Task: estimate the r2SCAN result for interstitial Cl in amorphous In-Ga-Zn oxide (In:Ga:Zn = 2:3:1) (charge -1, as a chloride ion, with Cl bonded to In at 2.45 Å, Ga at 2.68 Å, In at 2.89 Å) (remark: a learned potential made the glass).
Answer: wavenumber of the highest harmonic normal mode of the defect in a frozen host 268 cm⁻¹ and Bader partial charge on that chlorine -0.67 e

Task: estimate the r2SCAN result for substitutional F on the O site in amorphous In-Ga-O (In:Ga = 2:1) (fluorine incorporated as fluoride, binding gallium at 1.92 Å and two indium atoms at 2.29 and 2.33 Å, defect charge +1) (remark: a learned potential made the glass).
Answer: wavenumber of the highest harmonic normal mode of the defect in a frozen host 406 cm⁻¹ and Bader partial charge on that fluorine -0.80 e

Task: estimate the r2SCAN result for oxygen interstitial defect in amorphous In-Ga-Zn oxide of metal composition In:Ga:Zn = 10:1:1 (charge -2, as an oxide ion, with O bonded to In at 2.09 Å, In at 2.16 Å, In at 2.25 Å) (remark: a learned potential made the glass).
Answer: wavenumber of the highest harmonic normal mode of the defect in a frozen host 532 cm⁻¹ and Bader partial charge on that oxygen -1.26 e

Q: What does r2SCAN give for substitutional F on the O site in amorphous Ga-Zn-O (Ga:Zn = 1:5) (charge -1, as a fluoride ion, with two electrons trapped near it, with F bonded to Zn at 2.02 Å, Zn at 2.19 Å, Zn at 2.24 Å) (remark: a learned potential made the glass; the ion has left its site, so it's more like an interstitial near a neutral vacancy)?
A: The wavenumber of the highest harmonic normal mode of the defect in a frozen host is 320 cm⁻¹ and the Bader partial charge on that fluorine is -0.81 e.

Q: What does r2SCAN give for substitutional Cl on the O site in amorphous In-Ga-O (In:Ga = 1:2) (charge -1, as a chloride ion, with two electrons trapped near it, with Cl bonded to Ga at 2.41 Å, Ga at 2.50 Å, In at 2.66 Å, In at 2.71 Å) (remark: a learned potential made the glass)?
A: The wavenumber of the highest harmonic normal mode of the defect in a frozen host is 277 cm⁻¹ and the Bader partial charge on that chlorine is -0.68 e.

Q: What does r2SCAN give for the Cl_O defect in amorphous Ga₂O₃ (charge +1, as a chloride ion, with Cl bonded to Ga at 2.35 Å, Ga at 2.46 Å) (remark: a learned potential made the glass)?
A: The wavenumber of the highest harmonic normal mode of the defect in a frozen host is 262 cm⁻¹ and the Bader partial charge on that chlorine is -0.66 e.

Q: What does r2SCAN give for F on O's site in amorphous InGaZnO4 of low density (5.53 g/cm³) (charge +1, as a fluoride ion, with F bonded to Ga at 1.88 Å, Zn at 2.04 Å, In at 2.35 Å) (remark: a learned potential made the glass)?
A: The wavenumber of the highest harmonic normal mode of the defect in a frozen host is 479 cm⁻¹ and the Bader partial charge on that fluorine is -0.80 e.

Task: estimate the r2SCAN result for substitutional F on the O site in amorphous Ga-Zn-O (Ga:Zn = 1:1) (fluorine incorporated as fluoride, binding gallium at 1.86 Å and two zinc atoms at 2.09 and 2.21 Å, defect charge +1) (remark: a learned potential made the glass).
Answer: wavenumber of the highest harmonic normal mode of the defect in a frozen host 457 cm⁻¹ and Bader partial charge on that fluorine -0.78 e

Task: estimate the r2SCAN result for chlorine interstitial defect in amorphous In-Ga-Zn oxide of metal composition In:Ga:Zn = 4:1:1 (charge -1, as a chloride ion, with Cl bonded to In at 2.61 Å, In at 2.65 Å, In at 2.91 Å, In at 2.92 Å) (remark: a learned potential made the glass).
Answer: wavenumber of the highest harmonic normal mode of the defect in a frozen host 268 cm⁻¹ and Bader partial charge on that chlorine -0.69 e

Task: estimate the r2SCAN result for Cl_i in a-In-Zn-O (In:Zn = 1:3) (charge -1, as a chloride ion, with Cl bonded to Zn at 2.42 Å, Zn at 2.48 Å, Zn at 2.49 Å, Zn at 2.65 Å) (remark: a learned potential made the glass).
Answer: wavenumber of the highest harmonic normal mode of the defect in a frozen host 243 cm⁻¹ and Bader partial charge on that chlorine -0.68 e

Q: What does r2SCAN give for one added water molecule (whole or as two hydroxyls) in amorphous In-Ga-Zn oxide (In:Ga:Zn = 1:3:6) (charge 0, as two hydroxyls, with O bonded to Zn at 1.95 Å, Zn at 1.99 Å, Ga at 2.29 Å, and O bonded to Zn at 1.95 Å, Zn at 2.02 Å) (remark: a learned potential made the glass)?
A: The wavenumber of the highest harmonic normal mode of the defect in a frozen host is 3660 cm⁻¹ and the average Bader charge of those O atoms is -1.27 e.

Task: estimate the r2SCAN result for chlorine interstitial defect in amorphous In-Ga-Zn oxide of metal composition In:Ga:Zn = 2:1:2 (charge -1, as a chloride ion, with Cl bonded to Zn at 2.45 Å, In at 2.58 Å, Zn at 2.63 Å, In at 2.76 Å) (remark: a learned potential made the glass).
Answer: wavenumber of the highest harmonic normal mode of the defect in a frozen host 274 cm⁻¹ and Bader partial charge on that chlorine -0.70 e

Q: What does r2SCAN give for F_i in a-In-Ga-O (In:Ga = 3:1) (charge: -1, species: fluoride, F neighbors: In 2.25 Å, In 2.36 Å, In 2.37 Å) (remark: a learned potential made the glass)?
A: The wavenumber of the highest harmonic normal mode of the defect in a frozen host is 362 cm⁻¹ and the Bader partial charge on that fluorine is -0.82 e.

Q: What does r2SCAN give for the O-site Cl dopant in amorphous InGaZnO (In/Ga/Zn = 3/1/1) (charge -1, as a chloride ion, with two electrons trapped near it, with Cl bonded to Zn at 2.45 Å, Ga at 2.46 Å, In at 2.55 Å) (remark: a learned potential made the glass; the ion has left its site, so it's more like an interstitial near a neutral vacancy; in a larger cell the conduction band may take its electrons)?
A: The wavenumber of the highest harmonic normal mode of the defect in a frozen host is 257 cm⁻¹ and the Bader partial charge on that chlorine is -0.63 e.

Q: What does r2SCAN give for F on O's site in amorphous In-Zn oxide (In:Zn = 2:1) (charge +1, as a fluoride ion, with F bonded to Zn at 2.10 Å, In at 2.17 Å, In at 2.17 Å) (remark: a learned potential made the glass)?
A: The wavenumber of the highest harmonic normal mode of the defect in a frozen host is 389 cm⁻¹ and the Bader partial charge on that fluorine is -0.80 e.

Task: estimate the r2SCAN result for the O-site N dopant in amorphous InGaZnO (In/Ga/Zn = 1/4/1) (charge -1, as a nitride ion, with N bonded to Ga at 1.86 Å, Ga at 1.88 Å, Ga at 1.92 Å) (remark: a learned potential made the glass).
Answer: wavenumber of the highest harmonic normal mode of the defect in a frozen host 772 cm⁻¹ and Bader partial charge on that nitrogen -1.62 e